Computed values

bare tungsten(110), reaction [C4H9S]* + MoO2(acac)2 → acac* + [C4H9S]MoO2(acac) (MoO2(acac)2 = bis(acetylacetonato)dioxomolybdenum) at a full inhibitor layer of butanethiol (bound by BuSH → C4H9S* + ½ H2; 6.1 per nm²), less one molecule per cell,, 1.48 nm² cell by optB88-vdW//r²SCAN+rVV10 (remark: not checked against measurements; from a constrained structure, not a true saddle; its electronic state is in doubt; the reference layer relaxed to a lower form) → E$_{TS}$ relative to the separated reactants 3.04 eV, activation energy from the adsorbed state 4.18 eV
Si0.5Ge0.5(100)-(2×1), with one H on each dimer atom, tetrakis(ethylmethylamido)hafnium adsorbed, 1.22 nm² cell, gas at 10 Pa by transition-state theory on r²SCAN+rVV10 (remark: not checked against measurements; crowded by its periodic images; one random arrangement of the alloy) → base-10 logarithm of the equilibrium fractional coverage of the intact adsorbate at 250 °C, without reactions -8.2